Computed values

LAK predicts that Ti on Al's site in a stack of amorphous Al₂O₃ between Mo(110) electrodes with 6.2 more O per nm² (amorphous Al₂O₃ region, 9.4 Å away from the last atomic plane of the electrode at interface 2, bonded to 4×O, 8.9×10¹³ cm⁻²) (remark: one site in one model; a level is partly filled, so the charge isn't a whole one) has a number of electrons donated to the metal gate by the defect, Bader partitioning of 0.16 and a Bader charge of the Ti atom of 2.09 e.